DFT results

Q: What does HSE06 give for Pt2NiPdGe2 (P-4m2, No. 115)?
A: The calculated band gap is 0.00 eV.

Q: What does HSE06 give for CaPb2S3 (I4/mmm, No. 139)?
A: The calculated band gap is 1.54 eV.